Simulation summary

## Y2PtAg (P4/mmm), neutral Ag-on-Pt antisite, 32-atom cell
hybrid DFT (HSE06) results
electronic DOS in a window of about ±0.4 eV centered on the Fermi energy: 0.551 states/eV per atom

## Cu (R$\bar{3}$m), (0001) face, 12.4 Å film
OFR2 results
calculated band gap: 0.00 eV
lab value: bulk Cu (Fm-3m): band gap = 0 eV (a metal, no gap)